Computed values

With transition-state theory on ωB97M-V//r2SCAN+rVV10, we obtain for the reaction O-[C2H6ClSi]* + MoO2Cl2 → O-MoOCl2(O[C2H6ClSi])* at a full inhibitor layer of dichlorodimethylsilane (bound by SiMe2Cl2 + H* → SiC2H6Cl* + HCl; 2.8 per nm²), less one molecule per cell, on amorphous SiO$_2$ with 4.1 OH per 100 Å² of surface (A = 1.45 nm², P = 10 Pa) (remark: not checked against measurements; an unconfirmed saddle; one patch of a glass that a learned potential made; the product can fall back, so it assumes a further step that takes 1 s; the slab has a lower form; with estimated vibrations) a log10 of net reaction events per site per second at 250 °C, disregarding competing reactions of -13.3, a log10 of net reaction events per site per second at 400 °C, disregarding competing reactions of -10.9 and a log10 of net reaction events per site per second at 550 °C, disregarding competing reactions of -11.3.

Calculations on an Y-on-Hf substitution in m-hafnium dioxide (charge +1, spin 1, about C1 symmetry, nucleus: O with 3 Hf at 2.09 to 2.25 Å and 1 O at 2.38 Å, 3.87 Å from the atom with the most spin) with HSE06 (remark: a lower, rearranged state exists) yield a PAW-sphere p spin population of the atom of 0.389 electrons.

With PBEsol, we obtain for AgNbO$_3$ with the perovskite structure (sp. gr. P21/c, zero-stress lattice held fixed, one domain at 0 K, pseudocubic a, b, c from shortest to longest) (remark: the same calculation in r2SCAN+rVV10 missed its lab check; the field probably drives it into or near another form) a large-signal permittivity along b over ±1 MV/cm of 265, an induced polarisation along the b axis at 1 MV/cm of 23.33 μC cm⁻² and an energy storage density at 1 MV/cm along b of 11.29 J/cm³.

With HSE06 on r2SCAN+rVV10 geometries, we obtain for perovskite (SrTiO$_3$)_8 containing 3 substitutional Ba at Sr positions (stress-free monoclinic Cm structure, one SQS configuration) (remark: not checked against measurements) a calculated energy band gap of 3.57 eV.

With RPBE//rev-vdW-DF2, we obtain for *IrCl(CO)$_3$ + *Zn → *Ir(CO)$_3$ + *ZnCl on Ir(111) (remark: this method puts whole depositions too far uphill) a reaction energy E$_{rxn}$, non-interacting separate adsorbates of -1.06 eV.

With transition-state theory on r2SCAN+rVV10, we obtain for bis(ethylcyclopentadienyl)ruthenium adsorbed on a full inhibitor layer of aniline (bound by aniline → C6H6N* + ½ H2; 1.9 per nm²), less one molecule per cell, on clean Ru(0001) (A = 1.57 nm², P = 10 Pa) (remark: not checked against measurements; with estimated vibrations) a lg θ$_{eq}$ for molecular adsorption at 250 °C, with no reactions considered of 0.0.

With DD-r2SCAN, we obtain for Li on In's site in zinc-blende InP [F-43m] (in its lowest form at each charge) a relaxation volume in charge state -1 with the Fermi level at the valence band maximum of -5.9 Å3, a charge-state -1 relaxation volume, Fermi level pinned to the conduction band edge of -19.9 Å3, a strain derivative of the defect formation energy, dE_f/dε, for biaxial tension in the (001) plane, q = -1, E$_F$ at the VBM of 24 meV/%, a strain derivative of the defect formation energy for uniaxial stress along [110] (tensile strain positive), charge state -1, E$_F$ at the VBM, minimum over defect orientations of -4 meV/% and a maximum strain derivative of the defect formation energy over orientations, uniaxial tension along [110], charge state -1, Fermi level at the VBM of 28 meV/%.

Calculations on a freestanding rutile-type GeO$_2$ (P42/mnm) nanosheet with (100) faces and a thickness of 5 cation layers (without adsorbed species) with HSE06 on r2SCAN+rVV10 geometries (remark: not checked against measurements; the k-mesh can miss a band edge) yield an E$_{ea}$ relative to the bulk conduction-band edge (mean of both sides) of 5.85 eV.